First-principles data

crystal; theory; remark; result
a-Se₀.₃₉Ga₀.₂₉As₀.₂₁Ge₀.₁₁; r2SCAN+rVV10; a learned potential made the glass; "average Born effective charge of As -0.58 e; average Born effective charge of Ga 2.40 e; average Born effective charge of Ge 1.78 e; average Born effective charge of Se -1.93 e"
a-Zr₀.₆La₀.₄O₁.₈; r2SCAN+rVV10; a learned potential made the glass; "average Born effective charge of La 4.24 e; average Born effective charge of O -2.62 e; average Born effective charge of Zr 5.02 e"
amorphous zinc indium gallium oxide (In/(Zn+In+Ga) = 0.25, Ga/(Zn+In+Ga) = 0.1); r2SCAN+rVV10; a learned potential made the glass; "average Born effective charge of Ga 2.85 e; average Born effective charge of In 3.20 e; average Born effective charge of O -2.09 e; average Born effective charge of Zn 2.10 e"
a-Si₀.₇₉K₀.₂₁Ox; r2SCAN+rVV10; a learned potential made the glass; "average Born effective charge of K 1.17 e; average Born effective charge of O -1.62 e; average Born effective charge of Si 3.15 e"
a-Si₀.₄₅Se₀.₃As₀.₂₅; r2SCAN+rVV10; a learned potential made the glass; "average Born effective charge of As -0.65 e; average Born effective charge of Se -1.45 e; average Born effective charge of Si 1.32 e"
amorphous As10Ge9In8Te73; r2SCAN+rVV10; a learned potential made the glass; "average Born effective charge of As 1.25 e; average Born effective charge of Ge 2.01 e; average Born effective charge of In 2.89 e; average Born effective charge of Te -0.74 e"
a-Zn₀.₄₆In₀.₃₁Zr₀.₂₃O₁.₃₈; r2SCAN+rVV10; a learned potential made the glass; "average Born effective charge of In 3.29 e; average Born effective charge of O -2.28 e; average Born effective charge of Zn 2.15 e; average Born effective charge of Zr 5.04 e"
amorphous indium zinc gallium oxide (Zn/(In+Zn+Ga) = 0.36, Ga/(In+Zn+Ga) = 0.26); r2SCAN+rVV10; a learned potential made the glass; "average Born effective charge of Ga 2.90 e; average Born effective charge of In 3.21 e; average Born effective charge of O -2.08 e; average Born effective charge of Zn 2.12 e"
a-Se₀.₅₃Sb₀.₂₁In₀.₂Ge₀.₀₆; r2SCAN+rVV10; a learned potential made the glass; "average Born effective charge of Ge 2.38 e; average Born effective charge of In 3.25 e; average Born effective charge of Sb 2.13 e; average Born effective charge of Se -2.30 e"
a-In₀.₇₁Ga₀.₁₆Mg₀.₁₃O₁.₄₄; r2SCAN+rVV10; a learned potential made the glass; "average Born effective charge of Ga 2.94 e; average Born effective charge of In 3.23 e; average Born effective charge of Mg 2.12 e; average Born effective charge of O -2.12 e"
amorphous indium tin zinc oxide (Sn/(In+Sn+Zn) = 0.36, Zn/(In+Sn+Zn) = 0.27); r2SCAN+rVV10; a learned potential made the glass; "average Born effective charge of In 3.31 e; average Born effective charge of O -2.11 e; average Born effective charge of Sn 4.02 e; average Born effective charge of Zn 2.19 e"
a-Si₀.₅₄La₀.₄B₀.₀₆O₁.₇₇; r2SCAN+rVV10; a learned potential made the glass; "average Born effective charge of B 2.30 e; average Born effective charge of La 3.98 e; average Born effective charge of O -1.96 e; average Born effective charge of Si 3.22 e"
a-Te₀.₇Ge₀.₁₅In₀.₁₅; r2SCAN+rVV10; a learned potential made the glass; "average Born effective charge of Ge 2.14 e; average Born effective charge of In 2.98 e; average Born effective charge of Te -1.11 e"
amorphous Hf50Y39Si11 oxynitride with 13% N; r2SCAN+rVV10; a learned potential made the glass; "average Born effective charge of Hf 4.71 e; average Born effective charge of N -2.90 e; average Born effective charge of O -2.42 e; average Born effective charge of Si 3.34 e; average Born effective charge of Y 3.84 e"
a-S₀.₄₈Te₀.₂₇Ge₀.₂₅; r2SCAN+rVV10; a learned potential made the glass; "average Born effective charge of Ge 2.59 e; average Born effective charge of S -1.41 e; average Born effective charge of Te 0.11 e"
a-Hf₀.₇₄Sc₀.₂₆O₁.₈₇; r2SCAN+rVV10; a learned potential made the glass; "average Born effective charge of Hf 4.96 e; average Born effective charge of O -2.50 e; average Born effective charge of Sc 3.85 e"